First-principles data

Ba2BiCl (R-3m) by r2SCAN+rVV10 => hole mass (in the ab plane) 1.4 m_e, hole mass (along c) 2.7 m_e